DFT (r2SCAN) run on Cu5SnAs (P4/mmm) finished: electrons per atom (filled shells, As 4s) = 1.7, band centre from the Fermi level (filled shells, As 4s) = -12.18 eV, electrons per atom (filled shells, As 4p) = 4.3, band centre from the Fermi level (filled shells, As 4p) = -4.52 eV
r2SCAN+rVV10 run on RbScSe2 (P6_3/mmc) finished: electrons per atom (filled shells, Rb 4p) = 6.0, band centre from the valence band top (filled shells, Rb 4p) = -10.96 eV, electrons per atom (filled shells, Sc 3d) = 1.6, electrons per atom (filled shells, Se 4p) = 5.0, band centre from the valence band top (filled shells, Se 4p) = -1.89 eV
r2SCAN+rVV10 run on CsRb2Ge2Cl7 (C2/m) finished: electrons per atom (filled shells, Cs 5p) = 6.0, band centre from the valence band top (filled shells, Cs 5p) = -8.30 eV, electrons per atom (filled shells, Rb 4p) = 6.0, band centre from the valence band top (filled shells, Rb 4p) = -11.05 eV, electrons per atom (filled shells, Ge 4s) = 1.9, band centre from the valence band top (filled shells, Ge 4s) = -6.62 eV
DFT (r2SCAN) run on Ce2N2NpSe2 (C2/m) finished: electrons per atom (filled shells, Np 5f) = 4.1, band centre from the Fermi level (filled shells, Np 5f) = -1.29 eV, electrons per atom (filled shells, N 2p) = 3.7, band centre from the Fermi level (filled shells, N 2p) = -3.45 eV, electrons per atom (filled shells, Se 4p) = 4.6, band centre from the Fermi level (filled shells, Se 4p) = -3.56 eV
r2SCAN+rVV10 run on AlMgSe4Y (Imma) finished: electrons per atom (filled shells, Y 4d) = 1.8, electrons per atom (filled shells, Al 3p) = 1.6, electrons per atom (filled shells, Se 4p) = 4.9, band centre from the valence band top (filled shells, Se 4p) = -2.01 eV
DFT (r2SCAN) run on LaNiSn3 (Pmn21) finished: electrons per atom (filled shells, Sn 5s) = 1.5, band centre from the Fermi level (filled shells, Sn 5s) = -7.46 eV, electrons per atom (filled shells, Sn 5p) = 2.6, band centre from the Fermi level (filled shells, Sn 5p) = -2.90 eV
r2SCAN+rVV10 run on Ba6BiPSb2 (P2_1/c) finished: electrons per atom (filled shells, Ba 5p) = 6.0, band centre from the valence band top (filled shells, Ba 5p) = -13.31 eV, electrons per atom (filled shells, Bi 6s) = 1.8, band centre from the valence band top (filled shells, Bi 6s) = -9.12 eV, electrons per atom (filled shells, Bi 6p) = 5.0, band centre from the valence band top (filled shells, Bi 6p) = -0.56 eV
DFT (r2SCAN) run on AgGa2Y2 (C2/m) finished: electrons per atom (filled shells, Y 4d) = 1.9, band centre from the Fermi level (filled shells, Y 4d) = -1.91 eV, electrons per atom (filled shells, Ag 4d) = 9.7, band centre from the Fermi level (filled shells, Ag 4d) = -5.31 eV, electrons per atom (filled shells, Ga 4s) = 1.2, band centre from the Fermi level (filled shells, Ga 4s) = -6.41 eV
r2SCAN+U run on CrO6V2 (C2/m) finished: electrons per atom (filled shells, Cr 3d) = 4.0, band centre from the Fermi level (filled shells, Cr 3d) = -3.48 eV, electrons per atom (filled shells, V 3d) = 2.9, band centre from the Fermi level (filled shells, V 3d) = -5.12 eV, electrons per atom (filled shells, O 2p) = 4.8, band centre from the Fermi level (filled shells, O 2p) = -4.72 eV
DFT (r2SCAN) run on CoIn3La3Si2 (P-62m) finished: electrons per atom (filled shells, In 5s) = 1.1, band centre from the Fermi level (filled shells, In 5s) = -5.80 eV, electrons per atom (filled shells, In 5p) = 2.0, band centre from the Fermi level (filled shells, In 5p) = -2.81 eV, electrons per atom (filled shells, Si 3p) = 2.8, band centre from the Fermi level (filled shells, Si 3p) = -2.23 eV
DFT (r2SCAN) run on B3KO6Zn (P-1) finished: electrons per atom (filled shells, K 3p) = 6.0, band centre from the valence band top (filled shells, K 3p) = -11.05 eV, electrons per atom (filled shells, Zn 3d) = 9.9, band centre from the valence band top (filled shells, Zn 3d) = -3.74 eV, electrons per atom (filled shells, B 2p) = 1.1, band centre from the valence band top (filled shells, B 2p) = -4.88 eV
DFT (r2SCAN) run on CrLa2N5Ta (P2_1) finished: electrons per atom (filled shells, Ta 5d) = 2.7, band centre from the valence band top (filled shells, Ta 5d) = -4.04 eV, electrons per atom (filled shells, N 2p) = 4.0, band centre from the valence band top (filled shells, N 2p) = -3.26 eV
DFT (r2SCAN) run on BaMg5Pd2 (Immm) finished: electrons per atom (filled shells, Ba 5p) = 6.0, band centre from the Fermi level (filled shells, Ba 5p) = -13.88 eV, electrons per atom (filled shells, Pd 4d) = 9.7, band centre from the Fermi level (filled shells, Pd 4d) = -3.22 eV
DFT (r2SCAN) run on Ti4Pt2Ga5 (P2/m) finished: electrons per atom (filled shells, Ga 4p) = 2.3, band centre from the Fermi level (filled shells, Ga 4p) = -3.47 eV
r2SCAN+rVV10 run on F8Ge2Hf (C2/m) finished: electrons per atom (filled shells, Hf 5d) = 1.4, band centre from the valence band top (filled shells, Hf 5d) = -4.83 eV, electrons per atom (filled shells, Ge 4s) = 1.7, band centre from the valence band top (filled shells, Ge 4s) = -3.52 eV, electrons per atom (filled shells, Ge 4p) = 0.9, band centre from the valence band top (filled shells, Ge 4p) = -3.56 eV
DFT (r2SCAN) run on AlGeMn6 (P4/mmm) finished: electrons per atom (filled shells, Ge 4p) = 3.4, band centre from the Fermi level (filled shells, Ge 4p) = -3.98 eV